Simulation summary

Calculations on cubic nickel oxide (under biaxial strain of +0.8% in the (001) plane) with r²SCAN (remark: not the ground state) yield a density of 6.678 g/cm³, a mean distance to the nearest neighbour of 2.083 Å, a shortest distance from Ni to its first shell of neighbours of 2.083 Å, a longest distance from Ni to its first shell of neighbours of 2.111 Å and a strain normal to the (001) plane of -0.537 %. When unstrained NiO (bunsenite, Fm-3m) is measured, the density is 6.898 g/cm³ (298 K).